Simulation summary

intermetallic VW5Mo6 (No. 71), niobium at the molybdenum position (next to 2 V and 6 W), 1 of 12 replaced by HSE06 hybrid DFT => density of electronic states g(E) within roughly 0.4 eV on either side of the Fermi level 0.365 states/eV per atom
NbMo3S3Se5 (No. 8) by MN15-L (remark: doubtful: the average over energy may be far from the value at the Fermi level itself, and can even change the other way) => density of electronic states g(E) within roughly 0.4 eV on either side of the Fermi level 0.316 states/eV per atom
intermetallic Ca2Au4Ga3Sn (No. 21), zinc at the gold position (site 3 of 3), 1 of 12 replaced by DFT (PBEsol) => density of electronic states g(E) within roughly 0.4 eV on either side of the Fermi level 0.404 states/eV per atom
TmAl2 (Fd-3m), Y substituting for Tm, 1 in 8 by HISS (remark: doubtful: the cells may be in different spin or electronic states, so their differences needn't come from the stated change) => density of electronic states g(E) within roughly 0.4 eV on either side of the Fermi level 0.426 states/eV per atom, spin polarization around the Fermi energy -1.27 %, cell spin magnetic moment 12.03 μB, max. atomic spin moment ms 2.072 μB
intermetallic Hf2Fe2Zn (No. 127), copper at the iron position, 1 of 12 replaced by r2SCAN meta-GGA => density of electronic states g(E) within roughly 0.4 eV on either side of the Fermi level 0.731 states/eV per atom, spin polarization around the Fermi energy -6.11 %, cell spin magnetic moment 15.67 μB, max. atomic spin moment ms 1.988 μB
intermetallic RhHg2 (No. 123) by TM => density of electronic states g(E) within roughly 0.4 eV on either side of the Fermi level 0.420 states/eV per atom
HfNb3C2N2 (Cm), neutral C vacancy (next to 2 Hf and 4 Nb), 32-atom cell by HSE06 hybrid DFT => density of electronic states g(E) within roughly 0.4 eV on either side of the Fermi level 0.319 states/eV per atom
Ni9Sn2Sb (nickel tin antimonide) (No. 123), platinum at the nickel position (site 4 of 4), 1 of 36 replaced by r2SCAN meta-GGA => density of electronic states g(E) within roughly 0.4 eV on either side of the Fermi level 0.595 states/eV per atom